When kyanite-type Al2GeO5 is calculated with r²SCAN, the volume is 9.7 Å³ per atom.